First-principles data

r2SCAN+D3(BJ) run on ordered TiS0.8Se1.2 (space group C2/m), C2/m order with 53% unlike pairs finished: E_form = -1.4 eV/atom
MACE-MPA-0 (machine-learned potential) run on Ga3NiMn2 (space group P4/mmm) finished: E_form = -0.2 eV/atom